First-principles data

| compound | symmetry | case | functional | specific surface energy [J m⁻²] |
|---|---|---|---|---|
| Ti4ON3 | Pm-3m | (110) surface, ending in half a plane of Ti2N2 over Ti2ON | r²SCAN | 2.0 |
| (110) orthorhombic AlGa2Ti3 surface | Cmmm | terminated by half a plane of Al over Ti | r²SCAN | 1.9 |
| MnTiSb2O8 | Cmmm | (130) surface, ending in half a plane of Sb over 2 O | r²SCAN+U | 0.9 |
| TbPtAl | Pnma | (101) surface, ending in TbPt over Tb | r²SCAN | 1.3 |
| (01-12) rhombohedral Fe6ZrGe4 surface | R-3m | terminated by Ge over 2 Fe | r²SCAN | 1.4 |
| (10-1) monoclinic Sc3BiS6 surface | P2_1/m | terminated by S over Sc | r²SCAN | 0.5 |
| (110) α-Ni2SiO4 surface | - | terminated by half a plane of Ni over 2 O, SiO, O, Ni, half a plane of Ni and Ni | r²SCAN+U | 1.6 |
| (101) PbCl2-type BaBrCl surface | Pnma | terminated by Br over Ba | r²SCAN+rVV10 | 0.4 |
| BaPt2O6 | P-31m | (0001) surface, ending in half a plane of Ba over 3 O | r²SCAN | 0.8 |
| (100) orthorhombic In2PdBa surface | Cmcm | terminated by In2PdBa over In2PdBa | r²SCAN | 0.9 |
| (10-11) hexagonal Laves phase Fe2Hf surface | - | terminated by half a plane of Fe over 2 Fe | r²SCAN | 2.7 |
| (11-20) rhombohedral WY6O12 surface | R-3 | terminated by Y over O | r²SCAN | 1.3 |
| (010) tri-alpha-PbO2-type Ta2ZnO6 surface | - | terminated by 2 O over Ta | r²SCAN | 1.3 |
| (10-10) hexagonal GaMgNd surface | P-62m | terminated by Nd over Ga | r²SCAN | 1.2 |
| (10-11) trigonal Ba2H3Br surface | P-3m1 | terminated by half a plane of H over H and Ba | r²SCAN | 0.3 |
| Ca5FeSi6O18 | P-1 | (001) surface, ending in Si over 2 O | r²SCAN+U | 1.4 |